DFT results

formula  symmetry  system  theory  remark  E_form [eV]
CaLa4Se5  I4/m, no. 87  neutral carbon at an interstitial site (C_i), 30-atom cell, from the pure elements  DFT (PBEsol)  -  2.32
Cs4CaF5  I4/m, no. 87  neutral fluorine vacancy (V_F) (next to 2 Ca), 30-atom cell, from the pure elements  DFT (PBEsol)  -  6.57
Ti5In2Sb  I4/mmm, no. 139  neutral interstitial antimony (Sb_i), 32-atom cell, from the pure elements  SevenNet-0 (machine-learned potential)  -  2.34
Hf2Fe7  C2/m, no. 12  neutral iron vacancy (V_Fe) (site 3 of 3), 36-atom cell, Hf-rich  SevenNet-l3i5 (machine-learned potential)  -  1.07
Mg2Al2S2Se3  -  neutral selenium vacancy (V_Se) (3-fold site) in a sheet, 36-atom cell, from the pure elements  DFT (PBEsol)  -  3.77
ScIn4AlN6  C2, no. 5  neutral nitrogen vacancy (V_N) (next to 1 Al and 3 In), 36-atom cell, from the pure elements  DFT (PBEsol)  -  2.06
Sn6Ge5Si  P3m1, no. 156  neutral germanium vacancy (V_Ge) (site 1 of 5), 36-atom cell, from the pure elements  DFT (r2SCAN)  -  0.63
Sc6As5Se  C2/m  neutral Se-on-As antisite (site 3 of 3), 36-atom cell, from the pure elements  optB88-vdW  doubtful: it includes the strain energy of another functional's geometry  -0.69
MoMnCo2  P4/mmm, no. 123  neutral manganese vacancy (V_Mn), 32-atom cell, from the pure elements  DFT (r2SCAN)  doubtful  4.29
AuCu4Sn  F-43m, no. 216  neutral tin vacancy (V_Sn), 24-atom cell, from the pure elements  DFT (PBEsol)  doubtful  1.62
Zr5Sn3N  P6_3/mcm, no. 193  neutral interstitial zirconium (Zr_i), 36-atom cell, from the pure elements  r2SCAN+SOC  doubtful: it includes the strain energy of another functional's geometry  5.21
CaPd6In6  C2/m, no. 12  neutral calcium-on-indium antisite defect (Ca_In) (6-fold site), 26-atom cell, from the pure elements  BEEF-vdW  doubtful: it includes the strain energy of another functional's geometry  0.15
dinickel silicide  Pmmn, no. 59  neutral nickel-on-silicon antisite defect (Ni_Si), 36-atom cell, Si-rich  DFT (PBEsol)  -  3.07
TaW  P-1  neutral N interstitial, 32-atom cell, W-rich  hybrid DFT (HSE06)  doubtful: it includes the strain energy of another functional's geometry  -2.19
LaIr2Zn2B  P4/mmm  neutral Zn-on-B antisite, 24-atom cell, from the pure elements  DFT-LDA  doubtful: it includes the strain energy of another functional's geometry  1.74
YPd3Se4  Pm-3n, no. 223  neutral selenium vacancy (V_Se), 32-atom cell, from the pure elements  GAM  -  1.37